Computed values

- HfF4 in amorphous form, ligand transfer F* + SiCl4 → Cl* + SiFCl3, which hands Cl to a top Hf atom (originally bonded to 6 F), 1.39 nm^2 surface supercell: transition-state theory on ωB97M-V//r2SCAN+rVV10 (remark: r2SCAN+rVV10 missed its lab check on barriers; one site of one small amorphous model) log10 of the rate of crossing the barrier in s⁻¹ (from the gas at 1 Torr, per free site, 150 °C) -2.2, log10 of the rate of crossing the barrier in s⁻¹ (from the gas at 1 Torr, per free site, 250 °C) -1.7, log10 of the rate of crossing the barrier in s⁻¹ (from the gas at 1 Torr, per free site, 350 °C) -1.4, log10 of the rate constant of crossing the barrier in s⁻¹ (from the adsorbed state, 150 °C) 3.1, log10 of the rate constant of crossing the barrier in s⁻¹ (from the adsorbed state, 250 °C) 4.6, log10 of the rate constant of crossing the barrier in s⁻¹ (from the adsorbed state, 350 °C) 5.6
- the gas-phase reaction Al(C2H5)Br2 → AlBr2 + C2H5: ωB97M-V//PBE0-D3(BJ) (remark: not checked against measurements) reaction enthalpy at 298 K 326.7 kJ/mol
- clean copper (111) surface, inhibitor layer of iodoethane (bound by EtI → C2H5* + I*), simulation cell cross-section 1.48 nm²: rev-vdW-DF2//r2SCAN+rVV10 (remark: r2SCAN+rVV10 missed its lab check on layers' densities and losses) saturation coverage (until sites run out or further molecules gain over 0.5 eV less than the first) 2.7 molecules per nm²
- hydroxylated monoclinic ZrO2(-111) surface (4.5 bridging OH/nm²), surface Zr atom (bonded to 6 O, and to N of the adsorbate; 1.5 Å below the adsorbate-free surface's top heavy atom) beside the adsorbed product of the step O-Zr(C5H5)(NMe2)2* + H2O → O-Zr(C5H5)(NMe2)(OH)* + HNMe2 (earlier: ZrCp(NMe2)3 binds at O-H and loses NMe2 as HNMe2), adsorption density 0.75 nm⁻²: HSE06 ΔSCF on r2SCAN+rVV10 geometries (remark: its lab check passed, but had no case like this; the product may have lower forms; less sure for a transition metal in a compound) core-level Zr 3d5/2 binding-energy shift (relative to the substrate's own line) -0.04 eV
- the gas-phase reaction SiH(CH3)3 → Si(CH3)2 + CH4: PBE0-D3(BJ) (remark: not checked against measurements) reaction enthalpy at 298 K 229.5 kJ/mol, reaction entropy at 298 K and 1 bar 157 J/(mol K)
- oxygen vacancy in amorphous Ga–Zn–O (Ga:Zn = 5:1), sample #2, 174 atoms: DD-PBE0 + transition-state theory with r2SCAN prefactors (remark: a learned potential made the glass; not checked against measurements) log10 of the defect's diffusivity in cm²/s (at 100 °C, Fermi level at the conduction band minimum, with trapping at charge 0) -45.9, log10 of the defect's diffusivity in cm²/s (at 200 °C, Fermi level at the conduction band minimum, with trapping at charge 0) -36.2, log10 of the defect's diffusivity in cm²/s (at 300 °C, Fermi level at the conduction band minimum, with trapping at charge 0) -29.9, log10 of the defect's diffusivity in cm²/s (at 400 °C, Fermi level at the conduction band minimum, with trapping at charge 0) -25.4
- second transition state in the aqueous oxidation of the Ga-As bond of Ga(OH)2(H2O)-AsH2 (a cluster model of GaAs) by H2O2, 3 further explicit waters, etchant at 1 mol/L, multistep oxidation; at this point: 2 H transfers: ωB97M-V/SMD//B3LYP-D4 Ga-As Wiberg bond order (bond to the leaving group) 0.68, intrinsic atomic orbital charge on the central Ga 1.18 e, intrinsic atomic orbital charge on the leaving As 0.84 e
- reaction SiHOC(CH3)(CHC(CH3)(O))* → SiOC(CH3)(CHC(CH3)(O))* + H* on Ni/Si-terminated NiSi(010) (axes b < a < c): rev-vdW-DF2 (remark: this method missed its lab check) activation barrier from the adsorbed reactant 0.38 eV
- single interstitial K atom in a-MgAl2O4, total charge +1, sample mean over the set of cells: RPA on r2SCAN's orbitals (remark: not checked against measurements; a learned potential made the glass; a lower path may be missing; from 1 of 2 cells) change from r2SCAN in the barrier to migrate 10 Å from its lowest site -0.02 eV
- amorphous In-Ga-Zn oxide (In:Ga:Zn = 5:1:6), Ga atom (bonded to 4 O at 1.85 to 1.90 Å), defect-free, quenched sample 4: r2SCAN with semicore states (remark: such values missed their lab check; a learned potential made the glass) quadrupole coupling C_Q of ⁷¹Ga 17.0 MHz
- an adlayer of PF3 on Mo/N-terminated β-Mo2N(001), 1.08 nm² cell: RPBE//rev-vdW-DF2 (remark: not checked against measurements) mean adsorption energy per adsorbate (negative if bound) (5.6 per nm²) -0.44 eV
- AsH3 on an amorphous SiO2 film surface with [OH] = 4.1 nm⁻², molecular adsorption, coverage 0.69 nm⁻²: RPBE-D3//r2SCAN+rVV10 (remark: the same calculation in r2SCAN+rVV10 missed its lab check; one small patch, and a learned potential made the glass; the surface is metastable, as it has a lower form) adsorption energy (negative if bound) -0.43 eV
- gas-phase protolysis MoCp(CO)2(NO) + CH3OH → Mo(CH3O)(CO)2(NO) + CpH: ωB97M-V//ωB97X-D3(BJ) (remark: this method missed its lab check on activation energies; the saddle lies below the separated products) activation enthalpy at 298 K (from separated reactants, singlet path) 133.3 kJ/mol
- reaction MoO2I2(g) + 2 SiH4(g) → Mo(s) + 2 SiO(g) + 4 H2(g) + 2 I(g): r2SCAN+rVV10//rev-vdW-DF2 (remark: this method missed its lab check, putting depositions too far uphill) electronic reaction energy 6.10 eV, reaction free energy with each gas at 1 bar (200 °C) 3.15 eV, reaction free energy with each gas at 1 bar (300 °C) 2.57 eV, reaction free energy with each gas at 1 bar (400 °C) 1.99 eV
- fluorinated (010)-oriented beta-phase Ga2O3, fluorine areal density 11.6×10¹⁴ cm⁻², reaction Ga* + 3 F* + PMe3(g) → Ga vacancy + GaF3(PMe3)(g) at a top Ga atom (originally bonded to 3 F and 2 O), 1.37 nm^2 surface supercell: rev-vdW-DF2//r2SCAN+rVV10 (remark: not checked against measurements; the surface is metastable, as it has a lower form) overall reaction energy per atom removed 2.34 eV
- amorphous oxide with a metal composition of In:Ga:Zn = 1:2:1, Zn atom (bonded to 3 O; to 4 O without the defect; 1.59 Å from the defect) at an O vacancy (charge 0; the missing O was bonded to 2 Ga and 1 Zn; nearest metals Zn at 1.6 Å, Ga at 1.6 Å, Ga at 1.6 Å, Ga at 3.1 Å and Ga at 3.3 Å): LAK on r2SCAN geometries (remark: such values missed their lab check; a learned potential made the glass) quadrupole coupling C_Q of ⁶⁷Zn 12.8 MHz
- bare TiN(100), ordered monolayer of the phosphonic acid C11H25O3P (R-PO(OH)2 → RPO3H* + ½ H2, R = undecyl): optB88-vdW on rev-vdW-DF2 geometries (remark: this kind of calculation missed its lab check) packing density with the lowest energy per molecule (out of 3.2, 3.74 and 4.48) 4.48 molecules/nm²
- tetragonal (P42/nmc) HfO2 with Gd on 12.5% of the cation sites and compensating vacancies on 3.12% of the O sites, clamped to the polar phase's (111) plane at -2% biaxial strain, in its own lowest orientation, one quasi-random Hf28Gd4O62 cell: r2SCAN+rVV10 (remark: the tetragonal cell is distorted, and is tetragonal only on average) volume per cation site 33.23 Å³, mean in-plane stress (positive if tensile) -4.2 GPa
- a Ge dangling bond (backed by two O and one Ge) near the interface of GeO2 on Ge(001) (model 2), 1.1 Å into the amorphous GeO2 from interface 1, total charge 0, reaction: Ge• + HF → Ge-F + H: LC-ωPBE (remark: one path at one site in one model; an end point may not be fully relaxed; not checked against measurements) energy of the final state relative to the neutral dangling bond alone and HF in the gas 0.78 eV, reaction energy from separated reactants to separated products 0.72 eV
- cubic AlAs, Fe dopant on an Al site, neutral defect with 5 unpaired electrons, concentration 1 × 10²⁰ cm⁻³: r2SCAN + T-matrix and Boltzmann transport (remark: this method missed its lab check; leaves out scattering by the defect's spin or reorientation) lattice thermal conductivity at 300 K (with only the defect's mass change) 75.6 W/(m K), lattice thermal conductivity at 300 K (with only the defect's force-constant change) 68.7 W/(m K)
- gas-phase dissociative electron attachment e⁻ + Si(NMe2)3(OMe) → Si(NMe2)3 + OCH3⁻: r2SCAN-D4//ωB97X-D3(BJ) (remark: not checked against measurements) thermochemical threshold energy at 0 K 3.41 eV
- the reaction AlH(CH3)2F* + RuF4* → Ru(CH3)F4* + AlH(CH3)F* on Al-terminated RuAl(100): r2SCAN+rVV10//rev-vdW-DF2 (remark: the same calculation in rev-vdW-DF2 missed its lab check; the barrier may be too low, as DFT didn't follow the whole path) activation barrier from the separately adsorbed reactants 1.57 eV
- reaction Rh(acac)(CO)2* → Rh(acac)(CO)* + CO* on Al/Rh-terminated RhAl(110), acac: acetylacetonate: optB88-vdW//rev-vdW-DF2 (remark: this method puts whole depositions too far uphill) reaction energy (each species adsorbed separately) -0.70 eV
- clean ruthenium (0001) surface, reaction Ru(EtCp)(dmpd) → C14H19Ru* + H* (by C-H scission; Ru(EtCp)(dmpd) = (2,4-dimethylpentadienyl)(ethylcyclopentadienyl)ruthenium), simulation cell cross-section 1.01 nm²: r2SCAN+rVV10 (remark: this method missed its lab check on barriers; a lower path may exist) transition-state energy (relative to the separated reactants) -1.65 eV
- C adatom on Pd(100), 1.6 carbon atoms per square nanometre, energetically most favourable site: rev-vdW-DF2 largest displacement of a host atom 0.13 Å, strain energy of the host lattice 0.16 eV
- gas-phase reaction MgCp(SH) → MgCp + SH: a collision-limit estimate on ωB97M(2)//PBE0-D3(BJ) (remark: not checked against measurements) log10 of an upper bound on the high-pressure rate constant in s⁻¹ (200 °C) -22.1, log10 of an upper bound on the high-pressure rate constant in s⁻¹ (300 °C) -15.4, log10 of an upper bound on the high-pressure rate constant in s⁻¹ (400 °C) -10.7
- amorphous InGaZnO4 of low density (4.75 g/cm³), O atom (neighbours Zn at 1.87 Å (which has 3 O), Zn at 1.95 Å (4 O), Ga at 2.04 Å (3 O); 2.96 Å from the defect) at an O vacancy (charge 0; the missing O was bonded to 1 In and 2 Ga; nearest metals Ga at 1.5 Å, In at 1.9 Å, Ga at 2.7 Å, Zn at 3.2 Å and Zn at 3.3 Å): r2SCAN with half a core hole (remark: such values missed their lab check; a learned potential made the glass) shift of the onset of the O K-edge absorption (relative to the same atom without the defect) -0.73 eV, shift of the centroid of the O K-edge absorption (relative to the same atom without the defect) -0.09 eV
- amorphous oxide with a metal composition of In:Ga:Zn = 1:1:2, O atom (neighbours Ga at 1.83 Å (which has 4 O), Ga at 1.90 Å (4 O), Zn at 1.92 Å (3 O); 2.69 Å from the defect) at an O vacancy holding two H (charge +1; as two H on metals; the missing O was bonded to 1 Ga and 2 Zn; nearest metals Ga at 1.9 Å, Zn at 2.0 Å, Zn at 2.2 Å, Zn at 3.2 Å and Ga at 3.3 Å): r²SCAN (remark: a learned potential made the glass; the structure isn't a minimum in HSE06; this form is never the stable one in HSE06) net s spin on the atom (in its PAW sphere) 0.001 electrons, net p spin on the atom (in its PAW sphere) 0.060 electrons
- wurtzite ZnO [#186], Cu dopant on a Zn site, charge 0, spin 1/2, about Cs symmetry, nucleus: Zn with 4 O at 1.96 to 1.99 Å, 3.17 Å from the atom with the most spin: r2SCAN on HSE06 geometries (remark: its structure isn't quite that of the measured centre; the isotropic part lacks core polarization) isotropic ⁶⁷Zn hyperfine coupling a -2.60 MHz, axial ⁶⁷Zn hyperfine coupling b (A∥ = a + 2b) -0.51 MHz
- dissociative ionization of gaseous SiH2(C2H4) into SiH(C2H4) + H⁺ + 2 e⁻ by electron impact: PBE0-D3(BJ)//ωB97X-D3(BJ) (remark: not checked against measurements) thermochemical threshold energy at 0 K 17.36 eV
- gaseous HfMeF⁻, doublet, anion of: fluoro(methyl)hafnium: ωB97X-D3(BJ) Hirshfeld charge on the Hf atom -0.23 e, Hirshfeld charge on the methyl ligand -0.42 e, Hirshfeld charge on the F atom -0.35 e, Hirshfeld spin population on the Hf atom 0.98, Hirshfeld spin population on the methyl ligand 0.02, Hirshfeld spin population on the F atom 0.00
- gas-phase dissociative ionization e⁻ + GaCl2(OtBu) → GaCl2⁺ + OtBu + 2 e⁻: ωB97M-V//ωB97X-D3(BJ) (remark: not checked against measurements) thermochemical threshold energy at 0 K 11.84 eV